When the silicon interstitial (Si$_{\mathrm{i}}$) in cubic ordered In$_{0.25}$Al$_{0.75}$P [P$\bar{4}$3m, #215] (ordered alloy) is calculated with DD-RSH-CAM, the distance from the Si atom to its nearest neighbour, P (charge +2) is 2.32 Å, the distance from the Si atom to its nearest neighbour, P (charge -1) is 2.25 Å and the distance from the Si atom to its nearest neighbour, P (charge -2) is 2.25 Å.